ScLaPt2Al2 (space group P-3m1) (at 12 GPa) was studied in rev-vdW-DF2, where its density of states within about 0.2 eV of the Fermi level equals 0.568 states/eV per atom. Within GGA-PBEsol, Ba2Ir2AgRhB4 (space group C222) is found to have a density of states within about 0.2 eV of the Fermi level of 0.393 states/eV per atom, a shear modulus (Hill average) of 53.68 GPa, a Young's modulus (Hill average) of 134.9 GPa, a Poisson's ratio (Hill average) of 0.256, a longitudinal speed of sound in a polycrystal of 4.322 km/s and a transverse speed of sound in a polycrystal of 2.474 km/s. Within GGA-PBEsol, Ca2N2F (space group C2/c) (+1% biaxial strain in the (001) plane) is found to have a density of states within about 0.2 eV of the Fermi level of 0.275 states/eV per atom, an energy relative to the unstrained cell of 1.130 meV/atom and a mean in-plane stress, positive in tension of 1.214 GPa. LiCu2BiS4 (space group I-42m) (-0.75% biaxial strain in the (001) plane) was studied in r2SCAN+SOC, where its density of states within about 0.2 eV of the Fermi level equals 0.425 states/eV per atom, its energy relative to the unstrained cell equals 0.511 meV/atom and its mean in-plane stress, positive in tension equals -0.407 GPa. TaPt5 (space group C2/m) was studied in r2SCAN+rVV10, where its density of states within about 0.2 eV of the Fermi level equals 0.612 states/eV per atom. Within LDA, Zn3SiAl (space group P63mc) (on the lattice of Zn3GaAl) (remark: doubtful: the k-mesh, or the interpolation on it, may be too coarse) is found to have a density of states within about 0.2 eV of the Fermi level of 0.293 states/eV per atom. Within HSE, Y2Ir2Ga (space group Immm) is found to have a density of states within about 0.2 eV of the Fermi level of 0.350 states/eV per atom. Within r2SCAN+rVV10, Zr3Se2 (space group I4/mmm) is found to have a density of states within about 0.2 eV of the Fermi level of 0.317 states/eV per atom. Ti2O (space group Cmcm) was studied in OFR2, where its density of states within about 0.2 eV of the Fermi level equals 0.402 states/eV per atom. Within r2SCAN+rVV10, SiSTe (space group R-3m) (+1.5% biaxial strain in the (0001) plane) is found to have a density of states within about 0.2 eV of the Fermi level of 0.328 states/eV per atom, an energy relative to the unstrained cell of 5.095 meV/atom and a mean in-plane stress, positive in tension of 2.392 GPa. AgRhPt2Al4 (space group P4mm) was studied in SOGGA11, where its density of states within about 0.2 eV of the Fermi level equals 0.350 states/eV per atom. Within MS1, SrCu2 (space group I41/amd) is found to have a density of states within about 0.2 eV of the Fermi level of 0.415 states/eV per atom.